Simulation summary

Within MACE-MPA-0 (machine-learned potential), Ca3BAsO3 (P6_3/mmc, #194) (remark: without LO-TO splitting) is found to have a top optical phonon of 1246 cm-1.